In experiments on Cr2N (P-31m), the formation enthalpy is -30 kcal/mol, or -0.434 eV/atom (298.15 K). r2SCAN+rVV10 gives beta-Cr2N an energy of formation of -0.31 eV/atom.